Computed values

Within r²SCAN, trigonal ZrLiSe2 (space group P-3m1) (uniaxially strained by -0.75% along [0001]) is found to have a density of states within about 0.2 eV of the Fermi level of 0.406 states/eV per atom, a mean Fermi velocity of 5.165 10⁵ m/s, an energy relative to the unstrained cell of 0.312 meV/atom and a uniaxial stress, positive in tension of -0.664 GPa.